First-principles data

When Cu self-diffusion along the Σ19 (331)[1-10] symmetric tilt grain boundary in fcc Cu is calculated with PBEsol (remark: the same calculation in r2SCAN missed its lab check), the Q along [1-10] (formation + migration) is 1.18 eV, the Q along [11-6] (formation + migration) is 1.27 eV and the activation energy in the easiest direction minus the bulk value is -0.89 eV.